Sr2SeCl2 (space group Ibam) | PET-MAD-S 1.6+D3(BJ) (machine-learned potential) | minimum optical phonon frequency ω_min at the Γ point (imaginary modes negative) -53.87 cm⁻¹
CuAgCl2 (space group P4/mmm) | MACE-MPA-0+D3(BJ) (machine-learned potential) | E_form -0.39 eV atom⁻¹
lutetium orthoaluminate (space group R32) | GGA-PBE | calculated band gap E_g 4.32 eV
TaVO5 (space group Pmn21), +1.6% biaxial strain in the (010) plane | GGA-PBE | unit cell dimension a 3.816 Å | unit cell dimension b 3.914 Å | c lattice constant 12.68 Å | mass density 5.469 g/cm3 | average nearest-neighbor distance 1.804 Å | ε_zz (z normal to the (010) plane) -1.677 %
In2GaN3 (space group P3m1) | PET-MAD-S 1.6 (machine-learned potential) | c44 54.21 GPa
příbramite (copper antimony diselenide) (space group Pnma), +1.2% biaxial strain in the (010) plane | PBEsol0 | calculated min. direct gap 1.901 eV
HfSnSi2O8 (space group P2) | GGA-PBE | E_form -2.45 eV atom⁻¹
MgCd3Zn4O8 (space group P3m1), +2% biaxial strain in the (0001) plane | GGA-PBEsol | effective mass of electrons 0.09 m₀
NiCoPt2 (space group Cmmm), +2% biaxial strain in the (010) plane | GGA-PBEsol | average DOS within approximately ±0.2 eV of the Fermi level 1.293 states/eV per atom | average Fermi velocity 2.888 10⁵ m/s | spin polarization near the Fermi level -60.61 % | maximum local spin moment 1.907 μ_B | ΔE vs. the undeformed cell 10.08 meV per atom | mean in-plane stress σ_∥ (positive = tensile) 5.989 GPa
ordered Sn0.25Ge0.75S (space group Cmmm) | GGA-PBE | E_form -0.26 eV atom⁻¹
InVP2Cl2 (space group Pm), +1% biaxial strain in the (100) plane | rev-vdW-DF2 | net magnetic moment μ 0.33 μ_B/atom
ordered Ge0.25Si0.75 (space group R3m), +3% biaxial strain in the (0001) plane | GGA-PBE | ΔE vs. the undeformed cell 22.04 meV per atom | mean in-plane stress σ_∥ (positive = tensile) 5.254 GPa